Task: estimate the DFT (r2SCAN) result for Al substituting for Pt at the unstable stacking fault for 1/6[11-2] slip on (111) in Pt (Fm-3m).
Answer: Bader charge on Al at the site closest to the fault plane 2.26 e, nearest-neighbor distance of Al on the site nearest the fault plane 2.707 Å, aluminum Bader net charge away from the fault (bulk-like site) 2.29 e, nearest-neighbor distance of Al far from the fault 2.732 Å and relaxation volume far from the fault -2.0 Å³

Q: What does DFT (r2SCAN) give for a Zn atom (bonded to 5 O; 2.73 Å from the defect) at an O vacancy holding one H (charge -1; as H on metal; the missing O was bonded to 1 In and 3 Ga; nearest metals Ga at 1.8 Å, Ga at 2.2 Å, In at 2.2 Å, Ga at 2.4 Å and Ga at 3.0 Å) in amorphous InGaZnO_x (In/Ga/Zn molar ratio 1/3/2) (remark: not checked against measurements; a learned potential made the glass; metals trap two of the electrons, and in HSE06 such forms are almost never as stable as charge +1; includes a lasting rearrangement of the glass; without the cell's charged background, about 0.2 eV higher per unit of positive charge; with the core hole its sign may differ)?
A: The initial-state chemical shift of the Zn 1s binding energy from its mean in the defect-free film is 0.08 eV and the Zn 1s binding energy shift without final-state effects, relative to the same atom in the absence of the defect is -0.07 eV.

Q: What does DFT-PBEsol give for Ge-substituted α-PbO2-type TiO2 (4 Ge_Ti per 8 f.u.) (1 SQS cell, stress = 0) (remark: the same calculation in r2SCAN+rVV10 missed its lab check; these methods wrongly put other TiO2 phases below rutile; the α-PbO2-type cell's phonons weren't tested)?
A: The energy relative to rutile is 10.3 meV per formula unit.

Task: estimate the harmonic transition-state theory on RPBE//rev-vdW-DF2 result for AlHCl2(ads) → AlCl2(ads) + H(ads) on Al3Sc(111) with mixed Al/Sc termination.
Answer: log10(k_1/s⁻¹), forward step, T = 200 °C 12.7, log10(k_1/s⁻¹), forward step, T = 300 °C 12.8, log10(k_1/s⁻¹), forward step, T = 400 °C 12.8, log10 of the reverse rate coefficient in s⁻¹ per surface site at 300 °C, for unit coverages of the reacting species 9.5 and log10 of the reactive sticking probability at 300 °C 0.0

Task: estimate the hybrid DFT (HSE06) result for an N DB with two Ga back bonds and one Al back bond near the Si3N4/Al0.25Ga0.75N interfaces on the polar faces (1.1 Å into the Al0.25Ga0.75N from its (000-1) nitrogen-face interface with Si3N4 (interface 2)) (remark: one site in one model; this method failed its lab check on Si and SiC).
Answer: E_T,vert(0→-1) − E_V(Al0.25Ga0.75N) 2.28 eV, reorganization energy in the final charge state, q = 0 → -1 0.76 eV, E_T,vert(-1→0) − E_V(Al0.25Ga0.75N) 0.84 eV, reorganization energy in the final charge state, q = -1 → 0 0.68 eV and total mass-weighted displacement, 0/-1 1.5 amu^½ Å

Q: What does PBE0-D3(BJ)/SMD//B3LYP-D4 give for the aqueous reaction of water with the SiCN model cluster Si(CH3)(NH2)2-NHSiH3 that breaks the Si–N bond (associative route in pure H₂O, 3 explicit waters in addition to the reactants) (remark: this method missed its lab check)?
A: The ΔG of the reactant complex vs. separated reactants (25 °C) is 4.1 kJ/mol, the first transition-state free energy referenced to the reactants at infinite separation (silicon–oxygen bond formation, 25 °C) is 71.5 kJ/mol, the G_rel of the 1st intermediate (adduct, T = 25 °C, referenced to separated reactants) is -3.9 kJ/mol, the free energy of the hydrogen-transfer transition state TS2 with respect to the isolated reactants at 25 °C is 33.6 kJ/mol, the free energy of intermediate 2 (an adduct) with respect to the isolated reactants at 25 °C is 28.2 kJ/mol and the Int3 adduct free energy vs. free reactants (25 °C) is 14.4 kJ/mol.

Task: estimate the PBEsol ΔSCF on r2SCAN+rVV10 geometries result for a Cl atom (in Cl4Ta; bonded to Ta; one of 2 alike) of reacted TaCl5 (split into Cl4Ta (on Al and Ru) and Cl (on Al and Ru)) on bare RuAl(110) (coverage 1.00 per nm²) (remark: its lab check passed, but had no case like this; other products may be lower).
Answer: Cl 2p3/2 core-electron binding energy (CEBE) from E_F on a scale anchored to one measured line 198.66 eV

Q: What does r2SCAN+rVV10 give for a full inhibitor layer of butylsilane (bound by SiH3(nBu) → SiC4H11* + ½ H2) on clean W(110) (1.48 nm² supercell, coverage of 4.7 molecules/nm²) (remark: a denser layer of further products may form)?
A: The largest pinhole diameter after desorption of the least strongly bound molecule is 2.1 Å, the covered area fraction (van der Waals spheres) is 0.98, the widest opening diameter is 0.8 Å and the average elevation of the molecules' outermost atoms above the surface is 7.7 Å.

Task: estimate the DFT (r2SCAN) result for the 14 O atoms (those within 4 Å of the defect) at an O vacancy holding two H (charge 0; as two H on metals; the missing O was bonded to 1 In, 1 Ga and 2 Zn; nearest metals Ga at 1.8 Å, Zn at 2.0 Å, In at 2.2 Å, Zn at 2.3 Å and In at 3.6 Å) in melt-quenched amorphous InGaZnO4 (quench rate 270 K/ps) (remark: not checked against measurements; a learned potential made the glass).
Answer: mean initial-state O 1s core-level shift (CLS) in binding energy vs. the same atoms without the defect 0.03 eV

Task: estimate the r2SCAN+rVV10 on rev-vdW-DF2 geometries result for an ordered monolayer of the thiol C12H26S (R-SH → RS* + ½ H2, R = dodecyl) on bare Ru(0001) (4.54 molecules per nm², 2 per cell) (remark: this kind of calculation missed its lab check; such changes were mostly too negative).
Answer: work function difference (coated minus uncoated) -2.01 eV

Q: What does r2SCAN-D4//PBE0-D3(BJ) give for the gas-phase reaction Ca(NEt2)2 → CaH(NEt2) + EtN=CHMe (remark: not checked against measurements)?
A: The reaction enthalpy at 298 K is 164.5 kJ/mol.

Q: What does LAK on r2SCAN geometries give for an O atom (bonded to 1 In, 2 Ga and 1 Zn; 3.74 Å from the defect) at interstitial H (charge +1; as a hydroxyl; nearest metals Zn at 2.5 Å, Zn at 2.5 Å, Zn at 2.5 Å, Ga at 3.2 Å and Ga at 3.2 Å) in amorphous InGaZnO_x (In/Ga/Zn molar ratio 1/2/1) (remark: such values missed their lab check; a learned potential made the glass)?
A: The ¹⁷O C_Q is 1.21 MHz.

Task: estimate the HSE06 at r2SCAN's lattice result for a C interstitial in monoclinic HfO2 (P21/c) (charge +4, C1 symmetry, local vibrational mode: the 2nd highest of 4) (remark: its lab check passed, but had no case like this; the structure may be metastable in r2SCAN).
Answer: harmonic frequency 1080 cm⁻¹

Q: What does r2SCAN+rVV10 give for Zn/Zr co-doped rocksalt GaN with 12.5% Zn and 12.5% Zr on the cation sites (unstressed, disorder represented by a single Ga36Zn6Zr6N48 quasirandom cell)?
A: The effective coordination number of N is 5.8 and the d_mean(N), bond length is 2.135 Å.

Task: estimate the DFT (r2SCAN) result for an interstitial O2 molecule in amorphous In-Ga-Zn oxide (In:Ga:Zn = 5:1:6) (site next to a void, relaxing at q = 0 to triplet O2 with no O–metal bonds, Fermi level at the CBM, referenced to gas-phase O2) (remark: a learned potential made the glass; not checked against measurements, and a related check on crystals missed; without dispersion; one site in one model).
Answer: charged-state formation energy (q = 0) 0.31 eV and charged-state formation energy (q = -1) -0.09 eV

Q: What does transition-state theory on rev-vdW-DF2//r2SCAN+rVV10 give for TiI4 adsorbed on amorphous Si3N4 surface with 4.3 NH2 nm⁻² and 4.3 NH nm⁻² (in-plane cell area 1.16 nm², pressure of the gas 10 Pa) (remark: not checked against measurements; one patch of a glass that a learned potential made; the slab has a lower form)?
A: The lg θ_eq for molecular adsorption at 250 °C, with no reactions considered is -4.3.